r2SCAN meta-GGA gives the (100) surface of Nb2Al3 [C2/m] (6.9 Å film) a surface energy σ of 1.9 J/m2.

HSE06 hybrid DFT gives the (100) surface of CrBaS$_2$ [P4/nmm, tetragonal] (d$_{slab}$ = 6.8 Å) (remark: doubtful: it includes the strain energy of another functional's geometry) a surface energy σ of 0.6 J/m2.